Simulation summary

crystal; space group; system; theory; remark; result; experiment
Mg3Sb2; P-3m1; -3% biaxial strain in the (10-10) plane; LDA; -; "energy relative to the unstrained cell 12.22 meV/atom; mean in-plane stress, positive in tension -2.512 GPa"; -
HfSnSSe3; P3m1; +1% biaxial strain in the (0001) plane; r2SCAN+D3(BJ); -; "lattice constant a 3.781 Å; lattice constant c 12.20 Å; density 6.225 g/cm³; mean distance to the nearest neighbour 2.654 Å; shortest distance from Hf to its first shell of neighbours 2.669 Å; longest distance from Hf to its first shell of neighbours 2.672 Å"; -
triclinic Pb4AsTe2Br; #2; C2/m ordering; PBE; -; "lattice constant a 4.526 Å; lattice constant b 7.918 Å; lattice constant c 8.029 Å; density 7.603 g/cm³; mean distance to the nearest neighbour 3.091 Å"; -
tetragonal Ni6SbS2; #107; -; PBEsol; -; energy of formation -0.30 eV/atom; -
wurtzite gallium arsenide; -; -; PBE+D3(BJ); -; elastic Debye temperature 328.7 K; GaAs (zincblende, F-43m): Debye temperature = 344 K (300 K)
rock-salt niobium nitride; -; -; r2SCAN; doubtful; density of states within about 0.2 eV of the Fermi level 0.420 states/eV per atom; -
Sn7Ge3Si6; Pm; +1.5% biaxial strain in the (010) plane; LDA; -; calculated band gap 0.00 eV; -
orthorhombic Sn2CO6; #21; at 12 gigapascals; PBE; -; volume 13.4 Å³/atom; -